Computed values

At the rVV10 level, monoclinic MnBr2 (manganese(II) bromide) (space group #12) shows a mean Br-site bond distance (CN = 3) of 2.706 Å.